Computed values

PBEsol ΔSCF on HSE06 geometries predicts that an Al atom (bonded to 3 N at 1.88 to 1.89 Å; 1.9 Å from the defect's centre; 1.0 Å into the Al0.25Ga0.75N from the interface at the N face (000-1) of GaN) at an N vacancy (charge 0; spin moment 1 μB; 0.9 Å into the GaN from the interface at the N face (000-1) of GaN) in a stack of Al0.25Ga0.75N grown pseudomorphically on GaN(0001) (remark: atoms' shifts narrowly missed their lab check; one small model of the interface; the alloy is an ordered stand-in; the frozen core made Al's shifts 12% off in test molecules) has an Al 2p initial-state shift referenced to the same atom without the defect of 0.72 eV.